Task: estimate the r2SCAN on r2SCAN+rVV10 geometries result for an F atom (bonded to Si of the surface; the lower in binding energy of 2 such) of reacted F2 (split into 2 × F (on Si)) on amorphous Si$_3$N$_4$ (NH$_2$: 4.3 nm⁻², NH: 4.3 nm⁻²) (0.86 nm⁻² coverage) (remark: one small patch, and a learned potential made the glass; the surface is metastable, as it has a lower form; other products may be lower).
Answer: Bader charge of F (ground state) -0.86 e, Bader charge of F (with the core hole, counting its charge) -0.05 e and adsorbate's gain of Bader electrons with the core hole (which overstates the charge transfer) 0.18

Q: What does r2SCAN meta-GGA give for F trapped at a vacancy of Ti in dititanium nitride in P4$_2$/mnm (fluorine with 5 Ti and 2 N in its coordination shell)?
A: The Bader charge of F is -0.84 e and the Bader volume of F is 10.2 Å³.

Q: What does r2SCAN meta-GGA give for a fluorine atom occupying an oxygen lattice site adjacent to a hydrogen interstitial (F$_{O}$–H$_{i}$) in alpha-alumina (charge -2, atom: F with 2 Al at 1.71 to 1.83 Å and 1 O at 2.22 Å, part of the defect) (remark: leaves out electrons in basins with no nucleus)?
A: The Bader charge of F (ground state) is -0.94 e.

Task: estimate the r2SCAN meta-GGA result for F trapped at a vacancy of Ta in ditantalum nitride in P-31m (fluorine with 3 Ta and 3 N in its coordination shell).
Answer: Bader charge of F -0.79 e and Bader volume of F 9.5 Å³

Q: What does r2SCAN on r2SCAN+rVV10 geometries give for an F atom (bonded to Ru of the surface; F-surface Ru 2.10 Å) of reacted ClF3 (split into ClF2 (on Ru) and F (on Ru)) on Ru(0001) with one fcc-bound H atom per top-layer Ru atom (0.99 nm⁻² coverage) (remark: other products may be lower)?
A: The Bader charge of F (ground state) is -0.57 e, the Bader charge of F (with the core hole, counting its charge) is -0.02 e and the adsorbate's gain of Bader electrons with the core hole (which overstates the charge transfer) is 0.52.

Q: What does r2SCAN on r2SCAN+rVV10 geometries give for an F atom (bonded to Xe; one of 2 alike) of gaseous xenon difluoride (XeF2) (molecule in vacuo)?
A: The Bader charge of F (ground state) is -0.60 e and the Bader charge of F (with the core hole, counting its charge) is 0.05 e.

Task: estimate the r2SCAN on r2SCAN+rVV10 geometries result for an F atom (in C4F5; bonded to C; F-C 1.30 Å) of reacted hexafluorobutadiene (split into C5H3F5 (with CH3 from the slab, with no bond to the surface) and F (on Si)) on amorphous SiO$_2$ bearing 4.1 silicon-bound CH$_3$ groups per square nanometer (0.69 nm⁻² coverage) (remark: one small patch, and a learned potential made the glass; other products may be lower).
Answer: Bader charge of F (ground state) -0.65 e, Bader charge of F (with the core hole, counting its charge) 0.06 e and adsorbate's gain of Bader electrons with the core hole (which overstates the charge transfer) 0.14

Task: estimate the r2SCAN on r2SCAN+rVV10 geometries result for an F atom (bonded to N; one of 3 alike) of intact adsorbed NF3 on adsorbate-free Mo(110) (0.89 nm⁻² coverage) (remark: at best metastable, as a reacted form is lower).
Answer: Bader charge of F (ground state) -0.30 e, Bader charge of F (with the core hole, counting its charge) 0.11 e, adsorbate's gain of Bader electrons with the core hole (which overstates the charge transfer) 0.86 and range of the initial-state F 1s shifts over the like atoms (highest less lowest) 0.10 eV

Task: estimate the r2SCAN on r2SCAN+rVV10 geometries result for an F atom (in C4F5; bonded to C; one of 5 alike) of reacted hexafluorobutadiene (split into C4F5 (on Co and Si) and F (on Si)) on clean CoSi$_2$(111) with the surface stacking sequence Si/Co/Si (0.91 nm⁻² coverage) (remark: other products may be lower).
Answer: Bader charge of F (ground state) -0.66 e, Bader charge of F (with the core hole, counting its charge) 0.03 e, adsorbate's gain of Bader electrons with the core hole (which overstates the charge transfer) 0.55 and range of the initial-state F 1s shifts over the like atoms (highest less lowest) 0.24 eV

Task: estimate the r2SCAN meta-GGA result for a single F atom inserted into amorphous Ru$_{50}$Ta$_{50}$ (in one cell, at the most stable site, with nearby atoms Ta 2.15, Ta 2.16, Ru 2.28, Ta 2.28, Ta 2.68 Å away) (remark: a learned potential made the glass).
Answer: Bader charge of F -0.83 e, rough partial volume of F 9.5 Å³ and largest displacement of a host atom (one of Ta) 0.35 Å

Q: What does r2SCAN on r2SCAN+rVV10 geometries give for an F atom (bonded to H, and to Hf of the surface; donating an H bond to O) of intact adsorbed HF on monoclinic HfO$_2$(-111) hydroxylated to 2.3 bridged and 2.3 terminal OH groups/nm² (0.76 nm⁻² coverage) (remark: at best metastable, as a reacted form is lower)?
A: The Bader charge of F (ground state) is -0.79 e, the Bader charge of F (with the core hole, counting its charge) is -0.02 e and the adsorbate's gain of Bader electrons with the core hole (which overstates the charge transfer) is 0.22.

Task: estimate the r2SCAN on r2SCAN+rVV10 geometries result for an F atom (in F2S; bonded to S; one of 2 alike) of reacted SF6 (split into F2S (on Ta) and 4 × F (on Ta)) on distorted form of the adsorbate-free c-TaN(100) surface (0.65 nm⁻² coverage) (remark: the thin slab distorts; the surface is metastable, as it has a lower form; other products may be lower).
Answer: Bader charge of F (ground state) -0.65 e, Bader charge of F (with the core hole, counting its charge) 0.00 e and adsorbate's gain of Bader electrons with the core hole (which overstates the charge transfer) 0.86

Task: estimate the r2SCAN on r2SCAN+rVV10 geometries result for an F atom (in C4F6; bonded to C; F-C 1.35 Å; one of 2 alike) of reacted octafluorocyclobutane (split into C4F6 (on Ti) and 2 × F (on Ti)) on bare TiN(100) (coverage 0.86 per nm²) (remark: other products may be lower; a charge-transfer final state, so the main line may lie higher).
Answer: Bader charge of F (with the core hole, counting its charge) -0.01 e and adsorbate's gain of Bader electrons with the core hole (which overstates the charge transfer) 0.74

Q: What does r2SCAN on r2SCAN+rVV10 geometries give for an F atom (bonded to In of the surface; F-surface In 2.15 Å) of reacted ClF3 (split into ClF2O (with O from the slab, on In) and F (on In)) on amorphous InGaZnO4 with 6.9 OH per nm² (coverage 0.86 per nm²) (remark: one small patch, and a learned potential made the glass; the surface is metastable, as it has a lower form; other products may be lower)?
A: The Bader charge of F (ground state) is -0.67 e, the Bader charge of F (with the core hole, counting its charge) is -0.01 e and the adsorbate's gain of Bader electrons with the core hole (which overstates the charge transfer) is 0.25.

Task: estimate the r2SCAN on r2SCAN+rVV10 geometries result for an F atom (bonded to 2 Rh of the surface) of reacted NF3 (split into N (on Rh) and 3 × F (on Rh)) on adsorbate-free Rh(111) (1.01 nm⁻² coverage) (remark: other products may be lower).
Answer: Bader charge of F (ground state) -0.61 e, Bader charge of F (with the core hole, counting its charge) -0.03 e and adsorbate's gain of Bader electrons with the core hole (which overstates the charge transfer) 0.47

Task: estimate the r2SCAN meta-GGA result for a calcium-site vacancy adjacent to a fluorine interstitial (V$_{Ca}$–F$_{i}$) in cubic calcium fluoride (charge -1, atom: F with 1 F at 1.43 Å and 3 Ca at 2.73 to 2.74 Å, bonded to the defect's own F).
Answer: Bader charge of F (ground state) -0.13 e and change in the Bader charge of F (from the perfect crystal) 0.72 e

Task: estimate the r2SCAN on r2SCAN+rVV10 geometries result for an F atom (bonded to Al and Ni of the surface; one of 2 alike) of reacted SF4 (split into S (on Al and Ni), 2 × F (on Al and Ni) and 2 × F (on Al)) on clean NiAl(110) (1.08 nm⁻² coverage) (remark: other products may be lower).
Answer: Bader charge of F (ground state) -0.84 e, Bader charge of F (with the core hole, counting its charge) -0.09 e and adsorbate's gain of Bader electrons with the core hole (which overstates the charge transfer) 0.35

Task: estimate the r2SCAN on r2SCAN+rVV10 geometries result for an F atom (bonded to 3 W of the surface; one of 2 alike) of reacted ClF3 (split into Cl (on W) and 3 × F (on W)) on adsorbate-free W(110) (0.88 nm⁻² coverage) (remark: other products may be lower).
Answer: Bader charge of F (ground state) -0.74 e, Bader charge of F (with the core hole, counting its charge) -0.08 e, adsorbate's gain of Bader electrons with the core hole (which overstates the charge transfer) 0.37 and range of the initial-state F 1s shifts over the like atoms (highest less lowest) 0.17 eV

Q: What does r2SCAN meta-GGA give for a single F atom inserted into amorphous Ti$_{42}$Si$_8$N$_{50}$ (one simulation box, in the deepest energy well, surrounded by Ti at 2.08, 2.30, 2.31 and 2.52 Å) (remark: a learned potential made the glass)?
A: The Bader charge of F is -0.83 e, the rough partial volume of F is -0.3 Å³ and the largest displacement of a host atom (one of N) is 0.11 Å.

Task: estimate the r2SCAN meta-GGA result for a single F atom inserted into amorphous MoN (most stable position in a single cell, molybdenum neighbors at 2.08, 2.22 and 2.40 Å) (remark: a most stable site has a host atom moved to another place, and a lower one may have been missed; a learned potential made the glass).
Answer: Bader charge of F -0.76 e, rough partial volume of F 6.4 Å³ and largest displacement of a host atom (one of N) 2.91 Å

Task: estimate the r2SCAN on r2SCAN+rVV10 geometries result for an F atom (in CHF2; bonded to C; one of 2 alike) of reacted CF2 (turned into CHF2 (with H from the slab, on Si)) on Si(100)-(2×1), with one H on each dimer atom (coverage 0.85 per nm²) (remark: other products may be lower).
Answer: Bader charge of F (ground state) -0.67 e, Bader charge of F (with the core hole, counting its charge) 0.05 e and adsorbate's gain of Bader electrons with the core hole (which overstates the charge transfer) 0.26

Task: estimate the r2SCAN on r2SCAN+rVV10 geometries result for an F atom (bonded to C; one of 5 alike) of intact adsorbed hexafluoroacetylacetone (enol) on bare, unpassivated (-111) surface of the monoclinic polymorph of ZrO$_2$ (0.75 nm⁻² coverage) (remark: at best metastable, as a reacted form is lower).
Answer: Bader charge of F (ground state) -0.67 e, Bader charge of F (with the core hole, counting its charge) 0.06 e, adsorbate's gain of Bader electrons with the core hole (which overstates the charge transfer) 0.12 and range of the initial-state F 1s shifts over the like atoms (highest less lowest) 0.30 eV

Task: estimate the r2SCAN on r2SCAN+rVV10 geometries result for an F atom (bonded to Mo, and to 2 Ti of the surface) of intact adsorbed MoF6 on clean (001) face of TiSi$_2$ in the C54 structure (0.64 nm⁻² coverage) (remark: the thin slab distorts; the surface is metastable, as it has a lower form; partly dissociated, with a bond stretched by over 18%; at best metastable, as a reacted form is lower; a bond of the surface opens).
Answer: Bader charge of F (ground state) -0.80 e, Bader charge of F (with the core hole, counting its charge) -0.12 e and adsorbate's gain of Bader electrons with the core hole (which overstates the charge transfer) 0.47